Computed values

Formula	Space group	System	Method	Remark	Result
orthorhombic manganese uranate	Imma	600 K	r2SCAN+U	-	lattice thermal conductivity within one 100 nm grain (a) 3.3 W/(m K); lattice thermal conductivity within one 100 nm grain (b) 3.6 W/(m K); lattice thermal conductivity within one 100 nm grain (c) 2.2 W/(m K)
hexagonal InAlO₃	P6₃/mmc	-	r2SCAN	-	formation energy -2.55 eV per atom
SrCa2BN3	P4/mmm	holes	r2SCAN + SOC	The undoped crystal's own electrons and holes change the coefficient by 10 μV/K or more up to 10¹⁹ per cm³ at 600 K and up to 10¹⁹ at 900 K, and the second set's often at heavier doping and lower temperature too. Those values, of which some even have their sign reversed, hang on the gap, and on giving electrons and holes the same relaxation time. r2SCAN usually makes a gap too narrow. HSE06 gives these bands a gap of 0.87 eV	Seebeck coefficient at 600 K (doping 1e+18 per cm³) 223 μV/K; Seebeck coefficient at 600 K (doping 1e+19 per cm³) 438 μV/K; Seebeck coefficient at 600 K (doping 1e+20 per cm³) 254 μV/K; Seebeck coefficient at 600 K (doping 1e+21 per cm³) 80 μV/K
Ba2OsH6	Fm-3m	-	r2SCAN	without LO-TO splitting	highest zone-center phonon 1857 cm⁻¹
tetragonal AgScCr₂O₈	I4̄m2	-	HSE06 + SOC	-	undoped conductivity over relaxation time (a, 900 K) 0.00013 ×10¹⁸ per Ω m s; undoped conductivity over relaxation time (c, 900 K) 0.00013 ×10¹⁸ per Ω m s
monoclinic Sr₂SmSbO₆	P2₁/c	-	r2SCAN	-	highest mode slope 6.4 cm-1/GPa; highest mode Gruneisen parameter 1.24; least Gruneisen parameter of modes from 50 cm-1 0.2; bulk modulus 141 GPa
tetragonal BiMgO₂F	P4mm	300 K	r2SCAN+rVV10	-	median free path (heat carriers) 70 nm; median speed (heat carriers) 2.4 km/s; median lifetime (heat carriers) 26 ps
rhombohedral manganese sulfite	R3̄	600 K	r2SCAN+U	-	lattice thermal conductivity within one 100 nm grain (a) 1.3 W/(m K); lattice thermal conductivity within one 100 nm grain (b) 1.3 W/(m K); lattice thermal conductivity within one 100 nm grain (c) 1.5 W/(m K)